First-principles data

Formula & Case & Method & Remark & Result \\
\hline
clean Mo(110) & ordered monolayer of the thiol C10H5F17S (R-SH → RS* + ½ H2, R = 1H,1H,2H,2H-perfluorodecyl), 2.38 molecules/nm², 1 per cell & BEEF-vdW on rev-vdW-DF2 geometries & not checked against measurements & per-molecule reaction energy ΔE$_r$ (from the uncoated surface and gaseous reactant, ΔE$_r$ < 0 favorable) -3.06 eV; work function of the bare surface 4.79 eV \\
bare rutile TiO2(110) & ordered monolayer of the phosphonic acid C8H19O3P (R-PO(OH)2 → RPO3H* + H*, R = octyl, H* on a surface anion), 5.23 molecules per nm², 2 per cell & optB88-vdW on rev-vdW-DF2 geometries & not checked against measurements; sensitive to the slab's thickness; not every molecule is bonded to the surface; protons moved, so the layer isn't quite the equation's product & per-molecule reaction energy ΔE$_r$ (from the uncoated surface and gaseous reactant, ΔE$_r$ < 0 favorable) -2.87 eV \\
ZrO$_2$($\bar{1}$11) (monoclinic, clean surface) & ordered monolayer of the thiol C18H38S (R-SH → RS* + H*, R = octadecyl, H* on a surface anion), 4.51 molecules/nm², 2 per cell & optB88-vdW on rev-vdW-DF2 geometries & not checked against measurements; protons moved, so the layer isn't quite the equation's product & per-molecule reaction energy ΔE$_r$ (from the uncoated surface and gaseous reactant, ΔE$_r$ < 0 favorable) -3.22 eV \\
bare Cu(111) & ordered monolayer of the carboxylic acid C13H10O2 (R-COOH → RCOO* + ½ H2, R = biphenyl-4-yl), 5.21 molecules per nm², 2 per cell & rev-vdW-DF2 & not checked against measurements & per-molecule reaction energy ΔE$_r$ (from the uncoated surface and gaseous reactant, ΔE$_r$ < 0 favorable) -1.13 eV; SAM formation energy per area vs the unfunctionalized surface and gas-phase precursor (favorable when negative) -5.9 eV/nm²; work function of the bare surface 5.08 eV \\
bare monoclinic WO3(001) & ordered monolayer of the thiol C11H22S (R-SH → RS* + H*, R = undec-10-enyl, H* on a surface anion), 1.84 molecules per nm², 1 per cell & BEEF-vdW on rev-vdW-DF2 geometries & not checked against measurements; protons moved, so the layer isn't quite the equation's product & per-molecule reaction energy ΔE$_r$ (from the uncoated surface and gaseous reactant, ΔE$_r$ < 0 favorable) -1.21 eV \\
HfO$_2$(001) (monoclinic, clean surface) & ordered monolayer of the carboxylic acid C19H38O2 (R-COOH → RCOO* + H*, R = octadecyl, H* on a surface anion), 3.79 molecules/nm², 1 per cell & r2SCAN+rVV10 on rev-vdW-DF2 geometries & not checked against measurements; includes a rearrangement of the surface & per-molecule reaction energy ΔE$_r$ (from the uncoated surface and gaseous reactant, ΔE$_r$ < 0 favorable) -4.16 eV \\
clean Ru(0001) & ordered monolayer of the phosphonic acid C6H7O3P (R-PO(OH)2 → RPO3H* + ½ H2, R = phenyl), 3.97 molecules/nm², 2 per cell & r2SCAN+rVV10 on rev-vdW-DF2 geometries & not checked against measurements & per-molecule reaction energy ΔE$_r$ (from the uncoated surface and gaseous reactant, ΔE$_r$ < 0 favorable) -2.76 eV; work function of the bare surface 5.17 eV \\
(0001)-oriented α-Al$_2$O$_3$ with a hydroxylated surface (15.3 bridging OH sites/nm²) & ordered monolayer of the silanetriol C2H8O3Si (O-H* + R-Si(OH)3 → O-Si(OH)2R* + H2O, R = ethyl), 5.11 molecules/nm², 1 per cell & rev-vdW-DF2 & not checked against measurements; the silanes aren't cross-linked & per-molecule reaction energy ΔE$_r$ (from the uncoated surface and gaseous reactant, ΔE$_r$ < 0 favorable) -0.09 eV; SAM formation energy per area vs the unfunctionalized surface and gas-phase precursor (favorable when negative) -0.5 eV/nm² \\
bare Ta(110) & ordered monolayer of the thiol C4H10S (R-SH → RS* + ½ H2, R = butyl), 3.72 molecules per nm², 2 per cell & BEEF-vdW on rev-vdW-DF2 geometries & not checked against measurements & per-molecule reaction energy ΔE$_r$ (from the uncoated surface and gaseous reactant, ΔE$_r$ < 0 favorable) -2.77 eV; work function of the bare surface 5.01 eV \\
clean Ag(111) & ordered monolayer of the thiol C2H6S (R-SH → RS* + ½ H2, R = ethyl), 3.97 molecules/nm², 2 per cell & r2SCAN+rVV10 on rev-vdW-DF2 geometries & not checked against measurements; without the metal adatoms that real thiolates bind & per-molecule reaction energy ΔE$_r$ (from the uncoated surface and gaseous reactant, ΔE$_r$ < 0 favorable) -0.94 eV \\
clean Au(111) & ordered monolayer of the thiol C11H25NS (R-SH → RS* + ½ H2, R = 11-aminoundecyl), 4.58 molecules/nm², 1 per cell & r2SCAN+rVV10 on rev-vdW-DF2 geometries & not checked against measurements; without the metal adatoms that real thiolates bind; without the herringbone reconstruction & per-molecule reaction energy ΔE$_r$ (from the uncoated surface and gaseous reactant, ΔE$_r$ < 0 favorable) -1.62 eV \\
bare W(110) & ordered monolayer of the phosphonic acid C12H24F3O3P (R-PO(OH)2 → RPO3H* + ½ H2, R = 12,12,12-trifluorododecyl), 3.54 molecules per nm², 1 per cell & rev-vdW-DF2 & not checked against measurements & per-molecule reaction energy ΔE$_r$ (from the uncoated surface and gaseous reactant, ΔE$_r$ < 0 favorable) -3.61 eV; SAM formation energy per area vs the unfunctionalized surface and gas-phase precursor (favorable when negative) -12.8 eV/nm²; work function of the bare surface 5.06 eV \\
bare Co(0001) & ordered monolayer of the thiol C8H18S (R-SH → RS* + ½ H2, R = octyl), 4.76 molecules per nm², 1 per cell & BEEF-vdW on rev-vdW-DF2 geometries & not checked against measurements & per-molecule reaction energy ΔE$_r$ (from the uncoated surface and gaseous reactant, ΔE$_r$ < 0 favorable) -1.65 eV; work function of the bare surface 5.14 eV \\
clean (100) facet of TiN & ordered monolayer of the carboxylic acid C9H18O2 (R-COOH → RCOO* + ½ H2, R = octyl), 4.48 molecules/nm², 2 per cell & r2SCAN+rVV10 on rev-vdW-DF2 geometries & not checked against measurements & per-molecule reaction energy ΔE$_r$ (from the uncoated surface and gaseous reactant, ΔE$_r$ < 0 favorable) -3.15 eV; work function of the bare surface 2.79 eV \\
clean (111) facet of Cu$_2$O & ordered monolayer of the phosphonic acid C7H9O3P (R-PO(OH)2 → RPO3H* + H*, R = benzyl, H* on a surface anion), 3.23 molecules/nm², 1 per cell & BEEF-vdW on rev-vdW-DF2 geometries & not checked against measurements; a non-stoichiometric surface may be more stable; includes a rearrangement of the surface & per-molecule reaction energy ΔE$_r$ (from the uncoated surface and gaseous reactant, ΔE$_r$ < 0 favorable) -2.13 eV \\
(0001)-oriented β-Si$_3$N$_4$ functionalized with OH (6.0 nm⁻²) and NH (6.0 nm⁻²) & ordered monolayer of the aminosilane C8H21NSi (O-H* + R-SiMe2(NMe2) → O-SiMe2R* + HNMe2, R = butyl), 2 molecules/nm², 1 per cell & BEEF-vdW on rev-vdW-DF2 geometries & not checked against measurements & per-molecule reaction energy ΔE$_r$ (from the uncoated surface and gaseous reactant, ΔE$_r$ < 0 favorable) -1.18 eV \\
Si(111), with one H on each top Si atom & ordered monolayer of the alkyne C10H18 (Si-H* + R-C≡CH → Si-CH=CHR*, R = octyl), 3.13 molecules per nm², 2 per cell & optB88-vdW on rev-vdW-DF2 geometries & not checked against measurements & per-molecule reaction energy ΔE$_r$ (from the uncoated surface and gaseous reactant, ΔE$_r$ < 0 favorable) -2.76 eV \\
silanol-terminated alpha-quartz SiO$_2$(0001) (9.7 OH nm⁻², all geminal) & ordered monolayer of the aminosilane C8H21NSi (O-H* + R-SiMe2(NMe2) → O-SiMe2R* + HNMe2, R = butyl), 1.95 molecules/nm², 2 per cell & rev-vdW-DF2 & not checked against measurements & per-molecule reaction energy ΔE$_r$ (from the uncoated surface and gaseous reactant, ΔE$_r$ < 0 favorable) -0.81 eV; SAM formation energy per area vs the unfunctionalized surface and gas-phase precursor (favorable when negative) -1.6 eV/nm² \\
clean (10$\bar{1}$0) facet of GaN & ordered monolayer of the thiol C12H26S (R-SH → RS* + H*, R = dodecyl, H* on a surface anion), 3.04 molecules/nm², 1 per cell & optB88-vdW on rev-vdW-DF2 geometries & not checked against measurements & per-molecule reaction energy ΔE$_r$ (from the uncoated surface and gaseous reactant, ΔE$_r$ < 0 favorable) -4.10 eV \\